Q: What does HSE06 give for Ni$_{2}$AuCuSn$_{4}$ in P$\bar{3}$m1, no. 164?
A: The lowest zone-centre optic mode frequency (negative when imaginary) is 64.94 1/cm.

Task: estimate the SevenNet-0 (machine-learned potential) result for BeCdZn$_{2}$TeSe$_{3}$ in Pm, no. 6.
Answer: lowest zone-centre optic mode frequency (negative when imaginary) 12.19 1/cm

Q: What does PET-MAD-S 1.6+D3(BJ) (machine-learned potential) give for In4GaAlAs6 in Cm?
A: The lowest zone-centre optic mode frequency (negative when imaginary) is 43.92 1/cm.

Task: estimate the PET-MAD-S 1.6+D3(BJ) (machine-learned potential) result for Rb$_{2}$Li$_{2}$ZrSe$_{4}$ in C222, no. 21.
Answer: lowest zone-centre optic mode frequency (negative when imaginary) 36.61 1/cm

Q: What does MACE-MPA-0 (machine-learned potential) give for CrAuPd6 in P4/mmm (remark: not the ground state)?
A: The lowest zone-centre optic mode frequency (negative when imaginary) is 84.54 1/cm.

Q: What does MACE-MPA-0 (machine-learned potential) give for MnCo$_{2}$B$_{4}$ in Immm, no. 71?
A: The lowest zone-centre optic mode frequency (negative when imaginary) is 154.5 1/cm.

Q: What does PET-OMat-S (machine-learned potential) give for Ru2RhAl4 in R-3m?
A: The lowest zone-centre optic mode frequency (negative when imaginary) is 110.1 1/cm.

Task: estimate the PBEsol result for Cd$_{3}$PCl$_{3}$ in Pm, no. 6.
Answer: lowest zone-centre optic mode frequency (negative when imaginary) 30.93 1/cm

Q: What does PBEsol give for Au$_{2}$Ga in Fm$\bar{3}$m, no. 225?
A: The lowest zone-centre optic mode frequency (negative when imaginary) is 94.81 1/cm.

Task: estimate the PBEsol result for Co$_{4}$Pd$_{3}$Mn$_{2}$ in C2/m, no. 12.
Answer: lowest zone-centre optic mode frequency (negative when imaginary) 122.1 1/cm

Task: estimate the SevenNet-0 (machine-learned potential) result for Mg$_{2}$AgGaSeO$_{3}$ in Cm, no. 8.
Answer: lowest zone-centre optic mode frequency (negative when imaginary) 66.08 1/cm

Task: estimate the HSE06 result for PtCo$_{3}$Al$_{4}$ in Im$\bar{3}$m, no. 229 (remark: doubtful).
Answer: lowest zone-centre optic mode frequency (negative when imaginary) 128.5 1/cm

Q: What does PET-OMat-S (machine-learned potential) give for USeAs in P4/nmm, no. 129?
A: The lowest zone-centre optic mode frequency (negative when imaginary) is 61.70 1/cm.

Task: estimate the MACE-MPA-0 (machine-learned potential) result for YMnPtP$_{2}$ in I$\bar{4}$m2, no. 119.
Answer: lowest zone-centre optic mode frequency (negative when imaginary) 80.94 1/cm

Task: estimate the PBEsol result for Ba$_{2}$CaSe$_{2}$F$_{2}$ in P$\bar{4}$m2, no. 115.
Answer: lowest zone-centre optic mode frequency (negative when imaginary) 56.36 1/cm, average high-frequency dielectric constant 4.207, orientationally averaged refractive index in the long-wavelength limit 2.051 and birefringence (n$_{e}$ − n$_{o}$) -0.103

Q: What does MACE-MPA-0 (machine-learned potential) give for MgHg$_{2}$ZnTe$_{4}$ in I$\bar{4}$, no. 82?
A: The lowest zone-centre optic mode frequency (negative when imaginary) is 28.62 1/cm.

Q: What does PBEsol give for Zn$_{3}$BeN$_{2}$O in P4/mmm, no. 123?
A: The lowest zone-centre optic mode frequency (negative when imaginary) is 92.91 1/cm.

Q: What does r²SCAN give for MgLu2S3 in P-3m1?
A: The lowest zone-centre optic mode frequency (negative when imaginary) is 93.86 1/cm.

Task: estimate the PET-OMat-S (machine-learned potential) result for MoRuSi in Pnma, no. 62.
Answer: lowest zone-centre optic mode frequency (negative when imaginary) 114.3 1/cm

Q: What does EAM (force field) give for Au2Ag3 in I4/mmm?
A: The lowest zone-centre optic mode frequency (negative when imaginary) is 49.57 1/cm.

Task: estimate the PET-OMat-S (machine-learned potential) result for Mg$_{2}$NbO$_{3}$ in P$\bar{3}$m1, no. 164.
Answer: lowest zone-centre optic mode frequency (negative when imaginary) 161.9 1/cm

Task: estimate the HSE06 result for rock-salt thallium monochloride (+2% (110) biaxial strain, out-of-plane dimension fixed).
Answer: lowest zone-centre optic mode frequency (negative when imaginary) 45.70 1/cm

Task: estimate the MACE-MPA-0 (machine-learned potential) result for BeCdSnGeP$_{4}$ in I$\bar{4}$, no. 82.
Answer: lowest zone-centre optic mode frequency (negative when imaginary) 76.92 1/cm

Q: What does PET-OMat-S (machine-learned potential) give for Ti3VCr2N2 in P-3m1?
A: The lowest zone-centre optic mode frequency (negative when imaginary) is -73.67 1/cm.

Q: What does rVV10 give for C$_{7}$H$_{10}$O$_{5}$ in P1, no. 1?
A: The lowest zone-centre optic mode frequency (negative when imaginary) is 68.28 1/cm.

Q: What does PBEsol give for BaTiTe3 in P3m1?
A: The lowest zone-centre optic mode frequency (negative when imaginary) is 62.33 1/cm.

Q: What does HSE06 give for CrPt$_{4}$Zn in P4/mmm, no. 123 (remark: not the ground state; doubtful)?
A: The lowest zone-centre optic mode frequency (negative when imaginary) is 50.88 1/cm.

Q: What does PET-OMat-S (machine-learned potential) give for Ba$_{2}$CdBi$_{2}$ in Cmc2$_{1}$, no. 36?
A: The lowest zone-centre optic mode frequency (negative when imaginary) is 36.56 1/cm.

Task: estimate the MACE-MPA-0 (machine-learned potential) result for NdYIn$_{2}$Al$_{4}$ in P4/mmm, no. 123.
Answer: lowest zone-centre optic mode frequency (negative when imaginary) 78.16 1/cm

Q: What does PBEsol give for La$_{2}$ZnSi in P4/mmm, no. 123?
A: The lowest zone-centre optic mode frequency (negative when imaginary) is -98.19 1/cm.

Task: estimate the MACE-MPA-0 (machine-learned potential) result for Ce₄IrSeS₂ in P2/m, #10.
Answer: lowest zone-centre optic mode frequency (negative when imaginary) 66.83 1/cm

Q: What does PBEsol give for KInBr3 in R-3?
A: The lowest zone-centre optic mode frequency (negative when imaginary) is 34.26 1/cm.